Ta2NbWC2(11-20) surface in No. 156, 7.7 Å thin film
functional: GGA-PBEsol
work function: 3.79 eV

Ni6In2SnSb(11-20) surface in No. 187, 8.3 Å thin film
functional: r²SCAN
work function: 4.64 eV

YNiIn2 in Cmcm, (001) surface, 7.3 Å film
functional: GGA-PBEsol
work function: 4.00 eV

CaIr2B2, (010) film, about 9 Å thick, with Gd for the outermost Ca
functional: HSE
work function: 4.66 eV

TiAg2Cu3Al4(010) surface in No. 8, 6.2 Å thin film
functional: GGA-PBEsol
work function: 4.31 eV

Sc3TiIr4(110) surface in No. 123, 10.9 Å thin film
functional: BLYP
work function: 3.34 eV

Ti3Ir2In3 in P-62m, (10-10) surface, 6.3 Å film
functional: BEEF-vdW
work function: 4.41 eV

CaNbB4(11-20) surface in No. 191, 9.3 Å thin film
functional: SOGGA
work function: 3.50 eV

TaCo4Ga3 in I4/mmm, (100) surface, 4.1 Å film
functional: PBEsol+SOC
work function: 4.78 eV

Ag4CuAl3(110) surface in No. 10, 7.4 Å thin film
functional: r²SCAN
work function: 4.55 eV

UPb2 in Cmmm, (100) surface, 9.0 Å film
functional: DFT-LDA
remark: doubtful
work function: 4.11 eV

TaMo2Se6 in No. 8, isolated sheet, 1L
functional: vdW-DF2
work function: 5.63 eV

Ta2Se, isolated sheet
functional: DFT-LDA
work function: 3.96 eV

WSe2 (tungsten(IV) selenide), tantalum-on-tungsten substitution in a sheet, 1-in-12 replacement
functional: HSE
work function: 5.35 eV

ordered TiIn0.8Al0.2(101) surface in No. 123, 8.7 Å thin film
functional: HSE12s
work function: 3.54 eV

SrAu2Al2 in I4/mmm, (100) surface, 4.3 Å film
functional: rev-vdW-DF2
work function: 3.75 eV